Simulation summary

## RuSi [Pm-3m], unsupported Ø 0.78 nm nanowire with [110] axial orientation, made, 16 atoms/cell, cell formula Ru8Si8
PBEsol on rescaled r2SCAN geometries results
remark: this method missed its lab check on elements' work functions
work function: 4.53 eV

## Na2In [C2221], r2SCAN structure, axes a < c < b
DFT (PBEsol) results
remark: its Fermi surface is small, so slight doping could change this greatly
product ρλ of resistivity and mean free path (constant mean free path, along a): 163 ×10⁻¹⁶ Ω m²
product ρλ of resistivity and mean free path (constant mean free path, along b): 204 ×10⁻¹⁶ Ω m²
product ρλ of resistivity and mean free path (constant mean free path, along c): 154 ×10⁻¹⁶ Ω m²
product ρλ of resistivity and mean free path (constant mean free path, from the conductivity's mean over directions): 171 ×10⁻¹⁶ Ω m²

## ionization of aqueous HNO3 to NO3⁻ and H⁺, ligand, in any protonation state: nitrate
PBE0-D3(BJ)/SMD//B3LYP-D4 with 12 explicit outer waters results
remark: the method's mean absolute error on like measurements is 1.6 log units; a structure keeps a stray imaginary mode; a species often fell apart among outer waters
pKa at 25 °C: -3.4

## amorphous Al2O3 film surface with an areal OH density of 7.2/nm², reaction HCOOH → O2CH* + H* (by O-H scission), A = 1.11 nm², P = 10 Pa
transition-state theory on rev-vdW-DF2//r2SCAN+rVV10 results
remark: this method missed its lab check on sticking probabilities; includes a surface proton's move; one patch of a glass that a learned potential made; the product can fall back, so it assumes a further step that takes 1 s; the slab has a lower form; with estimated vibrations
log10 of the net rate per site in s⁻¹, ignoring competing reactions (150 °C): 1.1
log10 of the net rate per site in s⁻¹, ignoring competing reactions (250 °C): -1.5
log10 of the net rate per site in s⁻¹, ignoring competing reactions (350 °C): -3.4
log10 of the net rate per site in s⁻¹, ignoring competing reactions (450 °C): -4.8

## amorphous In-Ga-Zn-O (In:Ga:Zn = 4:2:3), Zn atom (bonded to 4 O; 2.85 Å from the defect) at an O vacancy (charge 0; the missing O was bonded to 3 In; nearest metals In at 1.5 Å, In at 2.1 Å, In at 2.5 Å, Zn at 2.8 Å and Zn at 3.3 Å)
r2SCAN meta-GGA results
remark: such values missed their lab check; a learned potential made the glass; the sign means little, as η is near 1
quadrupole coupling C_Q of ⁶⁷Zn: -14.9 MHz
field-gradient asymmetry η: 0.92

## gas-phase dissociation SiMeCl2⁺ → SiMeCl + Cl⁺
ωB97M-V//ωB97X-D3(BJ) results
remark: not checked against measurements
dissociation energy at 0 K: 9.10 eV

## InAs (space group F-43m) doped with 5.6×10²⁰ cm⁻³ Be occupying 3.12% of the In sublattice, neutral dopants in a periodic supercell, lattice constants fixed at the undoped r2SCAN+rVV10 values, without SOC
r2SCAN meta-GGA results
remark: the same calculation in HSE06 missed its lab check
calculated change in the band gap on doping (between the host-like band edges): 0.039 eV

## bare copper(111), H2O adsorbed on a full inhibitor layer of aniline (bound by aniline → C6H6N* + ½ H2; 5.4 per nm²), cell footprint 1.48 nm²
r2SCAN+rVV10 results
remark: the reference surface relaxed to a lower form
change in the cell's dipole moment on adsorption (positive if its positive end points outward): 0.09 e Å
change in work function on adsorption: -0.12 eV
zero-point correction to the adsorption energy: 0.10 eV
harmonic entropy of adsorption (250 °C, 1 bar): -152 J/(mol K)

## lanthanum and gadolinium co-doped monoclinic HfO2 (P21/c) on 3.12% and 3.12% of cation sites respectively, with 1.56% of O sites vacant for charge compensation, zero external stress, random alloy modelled by one Hf30LaGdO63 SQS
r2SCAN meta-GGA results
remark: not checked against measurements
mean optical permittivity: 4.52

## bare Pnma-NiSi(010) (shortest cell edge along b), surface Ni atom (bonded to 5 Si, and to Cl and Ti of the adsorbate; 0.3 Å above the adsorbate-free surface's top heavy atom) beside reacted TiCl4 (split into Cl3Ti (on Ni and Si) and Cl (on Si)), areal coverage of 0.89 per square nanometer
PBEsol ΔSCF on r2SCAN+rVV10 geometries results
remark: its lab check passed, but had no case like this; the thin slab distorts; the surface is metastable, as it has a lower form; its calibration, in a metal, may not carry over; other products may be lower
core-level Ni 2p3/2 binding energy (from the Fermi level, calibrated to one measured line): 852.77 eV

## tetragonal (P42/nmc) Hf0.5Zr0.5O2 with Gd on 12.5% of the cation sites, Ge on 6.25% of the cation sites and compensating vacancies on 3.12% of the O sites, stress-free, one quasi-random Hf13Zr13Gd4Ge2O62 cell
DFT (PBEsol) results
remark: the same calculation in r2SCAN+rVV10 missed its lab check
mean static permittivity (at fixed strain): 37.5
lowest principal static permittivity (at fixed strain): 33.0
middle principal static permittivity (at fixed strain): 37.6
highest principal static permittivity (at fixed strain): 41.8

## amorphous In-Ga-Zn oxide (In:Ga:Zn = 1:1:4), O atom (bonded to 1 Ga and 2 Zn; 3.26 Å from the defect) at an O vacancy holding two H (charge +2; as one H on metal and a hydroxyl; the missing O was bonded to 1 In and 3 Zn; nearest metals Zn at 1.9 Å, Zn at 2.0 Å, Zn at 2.4 Å, In at 2.6 Å and Ga at 3.1 Å)
LAK on r2SCAN geometries results
remark: such values missed their lab check; a learned potential made the glass
quadrupole coupling C_Q of ¹⁷O: 4.32 MHz